| formula | symmetry | case | method | density of states within about 0.4 eV of the Fermi level [states/eV per atom] |
|---|---|---|---|---|
| C54 TiSi2 | No. 70 | scandium dopant on a titanium site (ScTi), biaxial ε_∥ = -3% on (010), doping level 1/12 | GGA-PBE | 0.367 |